Simulation summary

[HSE06 hybrid DFT] V_Si near the SiO2/Si(111) interface, 0.7 Å into Si from interface 2, site bonded to 1 O and 3 Si (remark: one site in one model; one charge is only metastable; this method missed its lab check; includes rebonding): E − Ev of Si for the vertical -2 → -1 transition = 1.01 eV, relaxation energy after the vertical transition from charge -2 to -1 = 0.34 eV, configuration coordinate displacement ΔQ for the -1/-2 transition = 7.3 amu^½ Å